formula, space group, case, theory, mean transverse strain [%]
SrRuO3, I4/mcm, +1% uniaxial strain along [110], DFT-PBE, -0.246
Hf₂Zr₃CN₄, "I4mm, #107", -1% uniaxial strain along [110], DFT-PBE, 0.174
Sn₃S₅Se, "P3m1, #156", -1% uniaxial strain along [11-20], PBE+D3(BJ), 0.287
Tl₂InGaSe₄, "I4̄2m, #121", +4.5% uniaxial strain along [001], DFT-PBE, -0.979
ordered Al₀.₅In₀.₅N, "R3̄m, #166", +0.75% uniaxial strain along [0001], DFT (LDA), -0.128
Ti2NbTa2C5, R3m, -3% uniaxial strain along [0001], DFT-PBEsol, 0.756
WMoSe2Te2, P3m1, +0.8% uniaxial strain along [1-100], rev-vdW-DF2, -0.164
SrScCu₁₀, "P6/mmm, #191", +1.5% uniaxial strain along [0001], DFT-PBE, -0.460